Calculated properties

We ran r2SCAN on a self-trapped hole center in a-InGaZnO4 (peroxide configuration, q = +2) (on atoms within a few angstroms of one oxygen site at the valence band top, originally bonded to zinc at 1.91 Å and indium at 2.04 and 2.10 Å) (remark: a learned potential made the glass; not checked against measurements, and a related check on crystals missed; one site in one model) and found that its transition level below conduction band (+2/0) is 1.37 eV and its transition level above valence band (+2/0) is 0.02 eV. We ran DD-r2SCAN on interstitial O in α-quartz SiO2 (space group P3221) (in its lowest form at each charge) (remark: not checked against measurements) and found that its lowest principal value of the elastic dipole (positive if it expands the crystal) (charge 0) is -1.0 eV, its middle principal value of the elastic dipole (positive if it expands the crystal) (charge 0) is 0.0 eV and its highest principal value of the elastic dipole (positive if it expands the crystal) (charge 0) is 12.4 eV. We ran ωB97M-V/SMD//B3LYP-D4 with 12 explicit outer waters on the aqueous equilibrium [Fe(H2O)6]³⁺ + CN⁻ ⇌ [Fe(CN)(H2O)5]²⁺ + H2O (ligand, in any protonation state: cyanide) (remark: this method missed its lab check; the method's mean absolute error on like measurements is 1.8 log units; a structure keeps a stray imaginary mode) and found that its log10 of the binding constant at 25 °C is 6.9 and its standard Gibbs energy of reaction at 25 °C is -39.4 kJ/mol. When NH adspecies on the Si termination of C54 TiSi2(111) is calculated with optB88-vdW//rev-vdW-DF2 (remark: the same calculation in rev-vdW-DF2 missed its lab check), the formation energy (against NH3(g) and H2(g)) is -0.54 eV. We ran ωB97M-V/SMD//B3LYP-D4 on the third transition state in the aqueous cleavage of the Si-Si bond of Si(SiH3)(OH)F-SiH3 (a cluster model of silicon) by HF2⁻ (3 further explicit waters, etchant at 1 mol/L, associative path; at this point: 2 H transfers) and found that its intrinsic atomic orbital charge on the central Si is 1.65 e and its intrinsic atomic orbital charge on the leaving Si is -0.15 e. When the Σ33 (714)[11-2] symmetric tilt grain boundary in bcc Nb is calculated with r2SCAN (remark: not checked against measurements), the work of separation is 3.57 J/m². We ran optB88-vdW//r2SCAN+rVV10 on the reaction MoCl5 → MoCl4* + Cl* at a full inhibitor layer of acetylacetone (enol) (bound by Hacac → C5H7O2* + ½ H2; 3.3 per nm²), less one molecule per cell, on bare molybdenum(110) (slab cell with a surface area of 1.54 nm²) (remark: not checked against measurements; an unconfirmed saddle) and found that its transition-state energy (relative to the separated reactants) is -2.65 eV and its activation barrier (from the adsorbed state) is 0.47 eV. We ran HSE06 ΔSCF on an O atom (bonded to 1 Ga at 1.81 Å, 1 Zn at 1.87 Å and 1 In at 2.15 Å; 4.9 Å from the defect's centre; 1.8 Å into the amorphous In3GaZn2O8 from the interface) at an O vacancy (charge 0; 0.1 Å into the amorphous In3GaZn2O8 from the interface) in a stack of amorphous Al2O3 on amorphous In3GaZn2O8 (remark: atoms' shifts narrowly missed their lab check; one small model of the interface; not converged with the cell's size) and found that its core-level O 1s binding-energy shift (relative to the same atom without the defect) is -0.27 eV. We ran transition-state theory on rev-vdW-DF2//r2SCAN+rVV10 on the reaction [CH3S]* + MoO2Cl2 → Cl* + [CH3S]MoO2Cl at a full inhibitor layer of methanethiol (bound by MeSH + OH* → CH3S* + H2O; 4.5 per nm²) on OH-terminated amorphous Al2O3 (7.2 OH nm⁻²) (1.11 nm² slab cell, gas phase at 10 Pa) (remark: not checked against measurements; an unconfirmed saddle; one patch of a glass that a learned potential made; the slab has a lower form; with estimated vibrations) and found that its log10 of the net rate per site in s⁻¹, ignoring competing reactions (250 °C) is 0.8, its log10 of the net rate per site in s⁻¹, ignoring competing reactions (400 °C) is 0.5 and its log10 of the net rate per site in s⁻¹, ignoring competing reactions (550 °C) is 0.4. When the aqueous conversion of [Ni(C4H3O6)(H2O)3]⁻ (octahedral, triplet, ligand bound by 1 alcohol O and 2 carboxyl O, protonated at alcohol O) to [Ni(C4H3O6)(H2O)3]⁻ (octahedral, triplet, ligand bound by 1 alcohol O, 1 alcohol OH and 1 carboxyl O, protonated at coordinated alcohol O) (ligand, in any protonation state: L-tartrate) is calculated with ωB97M-V/SMD//B3LYP-D4 with 12 explicit outer waters and a learned potential's vibrations (remark: not checked against measurements; unsure by about 10 kJ/mol), the standard Gibbs energy change at 25 °C is 9.0 kJ/mol. When the aqueous cleavage of the Si-N bond of Si(NH2)3-NH2 (a cluster model of silicon nitride) by F⁻ with NH4⁺ (3 further explicit waters, etchant at 1 mol/L, its parts already together, an alternative to the lowest path found, associative path) is calculated with ωB97M-V/SMD//B3LYP-D4 (remark: this method missed its lab check; ωB97M-V's Si-N barriers are far below those from measured etch rates), the Gibbs energy barrier at 25 °C (largest rise from the reactants or any minimum reached first) is 42.1 kJ/mol. When CF2 on the clean bixbyite In2O3(111) surface (not dissociated, surface concentration 0.56E14 cm-2) is calculated with rev-vdW-DF2//r2SCAN+rVV10 (remark: not checked against measurements; electrons probably enter the slab's conduction band, so it's sensitive to the cell and method; a lower structure may have been missed; a bond of the surface opens), the adsorption energy (negative if bound) is -3.28 eV.